Computed values

Within WC, a neutral vacancy on the Ag sublattice in cubic Li$_3$Ag [Fm$\bar{3}$m] (32-atom host supercell) is found to have a density of states N(E) averaged over approximately E$_F$ ± 0.4 eV of 0.358 states/eV per atom. Within PBE+D3(BJ), P incorporated on the S sublattice (next to 2 Nb and 1 W) in monoclinic NbWS$_2$Se$_2$ [Cm] (on 1 of 12 sublattice sites) is found to have a density of states N(E) averaged over approximately E$_F$ ± 0.4 eV of 0.456 states/eV per atom. orthorhombic Ru$_6$Ga$_5$Al [Pmmm] was studied in PBE, where its density of states N(E) averaged over approximately E$_F$ ± 0.4 eV equals 0.804 states/eV per atom, its shear modulus (VRH average) equals 94.69 GPa and its isotropic Young's modulus in the Voigt–Reuss–Hill (VRH) scheme equals 246.0 GPa. Within AM05, Sn incorporated on the Bi sublattice in tetragonal indium monobismuthide [P4/nmm] (25% Sn-doped, under +0.5% (001) epitaxial strain) is found to have a density of states N(E) averaged over approximately E$_F$ ± 0.4 eV of 0.485 states/eV per atom. Br incorporated on the Se sublattice (site 3 of 3) in trigonal ordered TaS$_{0.5}$Se$_{1.5}$ [P3m1] (on 1 of 12 sublattice sites) was studied in r2SCAN+D3(BJ), where its density of states N(E) averaged over approximately E$_F$ ± 0.4 eV equals 0.508 states/eV per atom. Within LDA, orthorhombic NbMoWReS$_8$ [Pmm2] is found to have a density of states N(E) averaged over approximately E$_F$ ± 0.4 eV of 0.382 states/eV per atom. the α-nickel monosulfide(11$\bar{2}$0) surface (6.8 Å thick) was studied in LDA, where its density of states N(E) averaged over approximately E$_F$ ± 0.4 eV equals 1.029 states/eV per atom. Ga incorporated on the Ge sublattice in rhombohedral Co$_3$NiGeSi$_3$ [R3] (on 1 of 4 sublattice sites) was studied in vdW-DF-cx, where its density of states N(E) averaged over approximately E$_F$ ± 0.4 eV equals 0.326 states/eV per atom. Within LDA, Se substituting for S (site 2 of 4) in NbW2SnS8 [P-6m2] (1 in 24) is found to have a density of states N(E) averaged over approximately E$_F$ ± 0.4 eV of 0.255 states/eV per atom. Within PW91, Zr substituting for Ti in HfTi2N3 [I4/mmm] (25% Zr) is found to have a density of states N(E) averaged over approximately E$_F$ ± 0.4 eV of 0.376 states/eV per atom. As incorporated on the Te sublattice (site 2 of 4) in monoclinic molybdenum(IV) telluride (dopant: As, 12.5%) was studied in vdW-DF-cx, where its density of states N(E) averaged over approximately E$_F$ ± 0.4 eV equals 0.404 states/eV per atom. Ti incorporated on the Ta sublattice in WC-type tantalum monocarbide (on 1 of 18 sublattice sites) was studied in r2SCAN, where its density of states N(E) averaged over approximately E$_F$ ± 0.4 eV equals 0.696 states/eV per atom. Within PBE, a neutral C-on-Si antisite (next to 1 C) in Si7C [P-43m] (32-atom cell) is found to have a density of states N(E) averaged over approximately E$_F$ ± 0.4 eV of 0.100 states/eV per atom. Within PBEsol, trigonal HfNb$_2$CN$_2$ [P$\bar{3}$m1] is found to have a density of states N(E) averaged over approximately E$_F$ ± 0.4 eV of 0.361 states/eV per atom. Pb incorporated on the Ta sublattice in orthorhombic TaNb$_2$C$_3$ [Immm] (biaxially strained by +2% in the (001) plane ({110} in cubic notation), substituted fraction 1/5) was studied in r2SCAN, where its density of states N(E) averaged over approximately E$_F$ ± 0.4 eV equals 0.298 states/eV per atom. infinite-layer CaCuO$_2$ was studied in PBE+U, where its density of states N(E) averaged over approximately E$_F$ ± 0.4 eV equals 0.170 states/eV per atom. WMnCo2P2 [Pmn21] was studied in r2SCAN, where its density of states N(E) averaged over approximately E$_F$ ± 0.4 eV equals 0.459 states/eV per atom, its spin polarization near the Fermi level equals -3.83 % and its largest single-site spin moment (m$_{max}$) equals 3.232 μB. Within PBE, As incorporated on the S sublattice in thiospinel CuTi$_2$S$_4$ (dopant: As, 6.25%) (remark: doubtful) is found to have a density of states N(E) averaged over approximately E$_F$ ± 0.4 eV of 0.441 states/eV per atom. tetragonal NiMn [P4/mmm] was studied in r2SCAN+rVV10 (remark: doubtful), where its density of states N(E) averaged over approximately E$_F$ ± 0.4 eV equals 0.667 states/eV per atom. Within optB88-vdW, a neutral vacancy on the Se sublattice (next to 3 Ta) in trigonal TaSnSe$_4$ [P$\bar{3}$m1] (24-atom host supercell) is found to have a density of states N(E) averaged over approximately E$_F$ ± 0.4 eV of 0.277 states/eV per atom. monoclinic Zr$_2$CN [Pm] was studied in WC, where its density of states N(E) averaged over approximately E$_F$ ± 0.4 eV equals 0.358 states/eV per atom. Within LDA, TiSi [Cmmm] is found to have a density of states N(E) averaged over approximately E$_F$ ± 0.4 eV of 0.618 states/eV per atom. Within LAK, orthorhombic ordered Ta$_{0.5}$Nb$_{0.5}$O$_2$ [Pmmm] is found to have a density of states N(E) averaged over approximately E$_F$ ± 0.4 eV of 0.374 states/eV per atom. Within r2SCAN, a neutral vacancy on the As sublattice (site 1 of 2) in rhombohedral In$_4$NPAs$_2$ [R3m] (32-atom host supercell) is found to have a density of states N(E) averaged over approximately E$_F$ ± 0.4 eV of 0.123 states/eV per atom.